DFT results

NaSrBi (space group P-62m)
functional: r2SCAN shifted to the HSE06 gap with spin–orbit coupling
refractive index at 589 nm (across c): 3.61
refractive index at 589 nm (along c): 3.19

C4H3O2N2I (space group P21)
functional: r2SCAN+rVV10 shifted to the HSE06 gap
refractive index at 589 nm (along a): 1.80
refractive index at 589 nm (along b): 1.91
refractive index at 589 nm (perpendicular to the ab plane): 2.00

rubidium actinium zirconium sulfide (Rb2Ac2ZrS6) (space group C2/m)
functional: r2SCAN+rVV10 shifted to the HSE06 gap
refractive index at 589 nm (perpendicular to the ab plane): 2.15
refractive index at 589 nm (along a): 2.34
refractive index at 589 nm (along b): 2.34

calcium zinc bismuth antimonide (Ca2ZnBiSb) (space group Pmmn)
functional: r2SCAN+rVV10 shifted to the HSE06 gap
refractive index at 589 nm (along a): 5.04
refractive index at 589 nm (along b): 5.59
refractive index at 589 nm (along c): 4.58

potassium calcium uranium sulfide (K2Ca2US6) (space group C2/m)
functional: r2SCAN+rVV10 shifted to the HSE06 gap
refractive index at 589 nm (nearly perpendicular to the ab plane): 2.20
refractive index at 589 nm (at 5° from a): 2.34
refractive index at 589 nm (along b): 2.37

Ge3(BF4)F5 (space group P21/c)
functional: r2SCAN+rVV10 shifted to the HSE06 gap
refractive index at 589 nm (along b): 1.63
refractive index at 589 nm (at 20° from a): 1.66
refractive index at 589 nm (at 12° from c): 1.67

sodium strontium tantalum sulfide (Na3Sr2TaS6) (space group C2/m)
functional: r2SCAN shifted to the HSE06 gap
refractive index at 589 nm (at 33° from c): 2.52
refractive index at 589 nm (along b): 2.58
refractive index at 589 nm (at 13° from a): 2.61

radium tantalum fluoride (RaTaF7) (space group P21/m)
functional: r2SCAN shifted to the HSE06 gap
refractive index at 589 nm (at 8° from a): 1.56
refractive index at 589 nm (along b): 1.56
refractive index at 589 nm (nearly perpendicular to the ab plane): 1.57